the reaction AlCl2F* → AlCl2* + F* on Al/Co-terminated CoAl(110) | rev-vdW-DF2 (remark: this method puts whole depositions too far uphill) | reaction energy with each species adsorbed separately: 0.61 eV
reaction Ir(hfac)(CO)2* + H* → Ir(CO)2* + Hhfac* on Ir(111), Hhfac: hexafluoroacetylacetone (enol), hfac: hexafluoroacetylacetonate | RPBE//rev-vdW-DF2 (remark: this method puts whole depositions too far uphill) | reaction energy with each species adsorbed separately: -0.17 eV
*Ta(CH3)3Cl2 → *Ta(CH3)2Cl2 + *CH3 on the Al-terminated (110) facet of Al3Ta | RPBE//rev-vdW-DF2 (remark: this method puts whole depositions too far uphill; an adsorbed state has a lower form, perhaps behind a barrier) | reaction energy with each species adsorbed separately: -1.17 eV
CH3NH(ads) → CH3N(ads) + H(ads) on Si-terminated PtSi(011) (axes b < a < c) | RPBE//rev-vdW-DF2 (remark: not checked against measurements; the surface itself rearranges) | reaction energy with each species adsorbed separately: 0.68 eV